First-principles data

formula	space group	case	theory	remark	result
B2Al4N3As3	P3m1	-	PBEsol	-	density of states within about 0.4 eV of the Fermi level 0.187 states/eV per atom
Co4 Cr1	I4/m, #87	-	r2SCAN+rVV10	doubtful	density of states within about 0.4 eV of the Fermi level 1.037 states/eV per atom; spin polarisation near the Fermi level -58.85 %; largest spin moment on one atom 2.731 μB
Ca1 Cd1 Si1	P4/nmm, #129	-	LDA	-	density of states within about 0.4 eV of the Fermi level 0.263 states/eV per atom
Co1 Rh5	P4/mmm, #123	at 6 GPa	vdW-DF2	-	density of states within about 0.4 eV of the Fermi level 1.369 states/eV per atom; largest spin moment on one atom 1.461 μB
IrGa2	Immm	-	LDA (VWN)	-	density of states within about 0.4 eV of the Fermi level 0.416 states/eV per atom
C2 Hf1 Nb1 Ta1	C2, #5	-	PBEsol	-	density of states within about 0.4 eV of the Fermi level 0.323 states/eV per atom; highest zone-centre vibration of the computed cell 702.1 cm⁻¹; energy of mixing from HfNb2C2 and HfTa2C2 in the Immm structure -1.873 meV/atom
ordered Hf0.5Zr1.5Sb	P1, #1	-	PBEsol	-	density of states within about 0.4 eV of the Fermi level 0.673 states/eV per atom; energy of mixing from Zr2Sb and Hf2Sb in the I4/mmm structure 0.721 meV/atom
P3 Y2 Zr1	Fmmm, #69	-	HSE06	-	density of states within about 0.4 eV of the Fermi level 0.227 states/eV per atom
Sn2GeSi9	P3m1	+2.4% uniaxial strain along [0001]	r²SCAN	-	density of states within about 0.4 eV of the Fermi level 0.117 states/eV per atom; energy relative to the unstrained cell 7.151 meV/atom; uniaxial stress, positive in tension 4.112 GPa
SrAl2PtPb	Fmm2	-	r²SCAN	-	density of states within about 0.4 eV of the Fermi level 0.320 states/eV per atom
Ti6Au4InPb	I4/mmm	-	r²SCAN	doubtful: the cells may be in different spin or electronic states, so their differences needn't come from the stated change	density of states within about 0.4 eV of the Fermi level 1.052 states/eV per atom; highest zone-centre vibration of the computed cell 249.8 cm⁻¹; energy of mixing from Ti3Au2In and Ti3Au2Pb in the P4/mmm structure 32.91 meV/atom
Hf1 Ni1 V1 Zr1	P4mm, #99	-	BEEF-vdW	-	density of states within about 0.4 eV of the Fermi level 1.187 states/eV per atom; spin polarisation near the Fermi level -3.01 %; largest spin moment on one atom 0.677 μB
Al1 Fe1 Mn2	P4/mmm, #123	-	LDA	-	density of states within about 0.4 eV of the Fermi level 1.156 states/eV per atom; spin polarisation near the Fermi level -0.11 %; largest spin moment on one atom 1.726 μB
Ag4 Au3 Pd1 Sc4	Imm2, #44	-	LAK	-	density of states within about 0.4 eV of the Fermi level 0.387 states/eV per atom
Ga2 In1 S3 Sc6	C2/m, #12	-	LDA	-	density of states within about 0.4 eV of the Fermi level 0.474 states/eV per atom
As4 Mg2 Pb3 Sn1	Pm, #6	-	r²SCAN	-	density of states within about 0.4 eV of the Fermi level 0.202 states/eV per atom; shear modulus (Hill average) 18.84 GPa; Young's modulus (Hill average) 48.05 GPa; highest zone-centre vibration of the computed cell 201.7 cm⁻¹; energy of mixing from MgSn2As2 and MgPb2As2 in the R-3m structure 2.414 meV/atom; Poisson's ratio (Hill average) 0.275
KZrTe2	R3m	-	r2SCAN+SOC	-	density of states within about 0.4 eV of the Fermi level 0.535 states/eV per atom
Co2CuAl2	Cm	-	PBEsol	-	density of states within about 0.4 eV of the Fermi level 0.874 states/eV per atom; spin polarisation near the Fermi level -32.63 %; highest zone-centre vibration of the computed cell 445.7 cm⁻¹; largest spin moment on one atom 1.083 μB
Cu4 In1 Pd1	Cmmm, #65	-	vdW-DF2	-	density of states within about 0.4 eV of the Fermi level 0.349 states/eV per atom
LaTe2	Pmmn	on the lattice of LaSe2	mBEEF	-	density of states within about 0.4 eV of the Fermi level 0.177 states/eV per atom
ordered WIn0.5Ga0.5O4	Imm2, #44	at 4.5 GPa	AM05	-	density of states within about 0.4 eV of the Fermi level 0.440 states/eV per atom
Hf1 Mo3 S7 Te1	P3m1, #156	-	r2SCAN+D3(BJ)	-	density of states within about 0.4 eV of the Fermi level 0.135 states/eV per atom
Cu4SnPbTe6	Cm	-	PBEsol	-	density of states within about 0.4 eV of the Fermi level 0.381 states/eV per atom; shear modulus (Hill average) 16.85 GPa; Young's modulus (Hill average) 45.63 GPa; highest zone-centre vibration of the computed cell 186.3 cm⁻¹; energy of mixing from Cu2SnTe3 and Cu2PbTe3 in the Imm2 structure -1.043 meV/atom; Poisson's ratio (Hill average) 0.354
Ag1 Pd3 Ta2	Pm, #6	-	PBEsol	-	density of states within about 0.4 eV of the Fermi level 0.645 states/eV per atom; shear modulus (Hill average) 76.11 GPa; Young's modulus (Hill average) 204.2 GPa; highest zone-centre vibration of the computed cell 203.6 cm⁻¹; Poisson's ratio (Hill average) 0.341; longitudinal speed of sound in a polycrystal 4.755 km/s